Simulation summary

1. wurtzite aluminum nitride (#186), substitutional Cr impurity at the Al site, charge +2, spin 1/2, about Cs symmetry, nucleus: Cr with 4 N at 1.79 to 1.81 Å, part of the defect and with the most spin: DD-PBE0 on HSE06 geometries (remark: transition-metal guests' couplings missed their lab check; the orbital term is left out, and may be large) Fermi contact hyperfine coupling of ⁵³Cr 19.0 MHz, ⁵³Cr dipolar hyperfine coupling A_dip (A∥ = A_iso + 2A_dip) 24.9 MHz